First-principles data

- rorisite (CaClF) (space group P4/nmm, No. 129): r2SCAN meta-GGA ion-clamped dielectric constant 2.89, lowest optical phonon frequency at Γ 145 cm⁻¹, wavenumber of the highest vibrational mode at the Brillouin zone center with TO–LO splitting 440 cm⁻¹, average frequency of the IR-active modes 172 cm⁻¹
- hexagonal B<sub>2</sub>PbRh<sub>3</sub> (space group P6/mmm, No. 191): r2SCAN+rVV10 ħω_p (max) 5.44 eV, maximum-to-median ratio of the three principal plasma frequencies 2.0